First-principles data

Hf1 S3 Se3 Ti1 Zr1 (space group Cm, monoclinic) by r2SCAN+D3(BJ) → enthalpy of formation -1.62 eV/atom
La1 N2 Zr1 (space group R-3m, rhombohedral) by GGA-PBEsol → DOS near EF (about ±0.2 eV) 0.267 states/eV per atom, mean magnitude of the group velocity on the Fermi surface 7.417 10⁵ m/s
Bi2 Ge1 Se2 Te2 (space group R-3m, rhombohedral), under 2 GPa by BLYP → DOS near EF (about ±0.2 eV) 0.429 states/eV per atom
Pd2 S3 (space group R-3m, rhombohedral) by r2SCAN+rVV10 → crystal density 6.246 g/cc, avg. NN distance rNN 2.404 Å, a 3.534 Å, lattice parameter c 22.79 Å, avg. 1NN shell distance (S site) 2.467 Å
Ge5 Ti4 V2 (space group Ibam, orthorhombic) by r²SCAN → enthalpy of formation -0.65 eV/atom
Cs2 Li2 O4 Rh1 (space group Immm, orthorhombic), biaxially strained by +3% in the (001) plane by GGA-PBEsol → DOS near EF (about ±0.2 eV) 0.378 states/eV per atom, degree of spin polarisation around EF -90.09 %, highest spin magnetic moment among all atomic sites 0.538 μB, mean in-plane normal stress in the tension-positive convention 3.889 GPa
Cu1 Sc1 Te2 (space group P-4m2, tetragonal) by r2SCAN+D3(BJ) → calculated lowest direct band-gap energy E_dir 2.119 eV
CuZnAs (space group P63mc) by WC → mean atomic volume 17.6 A^3/atom
Bi2 Sb2 Se3 (space group R-3m, rhombohedral) by PET-OMAD-S+D3(BJ) (machine-learned potential) → K0 46 GPa
As4 Cd2 In1 V1 (space group I-4, tetragonal), biaxially strained by +0.75% in the (001) plane by TM → DOS near EF (about ±0.2 eV) 0.119 states/eV per atom
C2 Pd2 Pt1 (space group C2, monoclinic), biaxially strained by -3% in the (010) plane by GGA-PBEsol → DOS near EF (about ±0.2 eV) 0.405 states/eV per atom, energy difference ΔE with respect to the unstrained lattice 13.65 meV atom⁻¹, mean in-plane normal stress in the tension-positive convention -6.429 GPa
Cd5ZnS3Te3 (space group Cm) by GGA-PBEsol → mean atomic volume 27.8 A^3/atom